Within DD-PBE0 on HSE06 geometries, the Sc–Mg complex (Sc_Si–Mg_Si) in 4H-SiC (4H polytype, charge -1, spin 1, on the hexagonal site of Si and the quasi-cubic site of Si, about C1 symmetry, nucleus: Si with 4 C at 1.81 to 1.89 Å, 1.81 Å from the atom with the most spin) (remark: the ground state is unsure; the isotropic part lacks core polarization) is found to have an isotropic ²⁹Si hyperfine coupling a of 12.1 MHz and an axial ²⁹Si hyperfine coupling b (A∥ = a + 2b) of 0.22 MHz.
The Pt–Ga complex (Pt_Si–Ga_Si) in diamond cubic Si (charge 0, spin 1/2, about Cs symmetry, nucleus: Si with 3 Si at 2.34 to 2.36 Å and 1 Pt at 2.35 Å, 2.35 Å from the atom with the most spin) was studied in PBEsol on HSE06 geometries (remark: the isotropic part lacks core polarization), where its isotropic ²⁹Si hyperfine coupling a equals -46.2 MHz and its axial ²⁹Si hyperfine coupling b (A∥ = a + 2b) equals -19.8 MHz.